Calculations on the reaction MoBr4* + SiCl3* → MoBr3* + SiBrCl3* on Si-terminated Mo5Si3(110) with r2SCAN+rVV10//rev-vdW-DF2 (remark: the same calculation in rev-vdW-DF2 missed its lab check; the path's real top is probably higher; only an estimate, as no saddle converged) yield an activation energy relative to the separately adsorbed reactants of 1.02 eV.
With optB88-vdW//rev-vdW-DF2, we obtain for the reaction Ru(cymene)(tmm)* + O* → Ru(tmm)* + cyclo[C(CH(CH3)2)CH(O)CHC(CH3)CHCH]* on Ru(0001) precovered with 7.5 O per nm² (1.59 nm² cell, cymene: p-cymene, tmm: trimethylenemethane) (remark: the same calculation in rev-vdW-DF2 missed its lab check on clean surfaces' barriers; only an estimate, as no saddle converged) an activation energy relative to the separately adsorbed reactants of 2.52 eV.
With r2SCAN+rVV10//rev-vdW-DF2, we obtain for hydrogen abstraction from NH<sub>3</sub>* by acac*, yielding NH<sub>2</sub>* and Hacac*, on Rh(100) (Hacac: acetylacetone (enol), acac: acetylacetonate) (remark: the same calculation in rev-vdW-DF2 missed its lab check) an activation energy relative to the separately adsorbed reactants of 0.73 eV.
With r2SCAN+rVV10//rev-vdW-DF2, we obtain for the reaction Ir(MeCp)(cod)* + O* → Ir(cyclo[CCH2CH2CHCHCH2CH2CH])(MeCp)* + OH* on Ir(211) precovered with 7.7 O per nm² (1.82 nm² cell, cod: 1,5-cyclooctadiene) (remark: the same calculation in rev-vdW-DF2 missed its lab check on clean surfaces' barriers; an adsorbed state may be short-lived) an activation energy relative to the separately adsorbed reactants of 1.47 eV.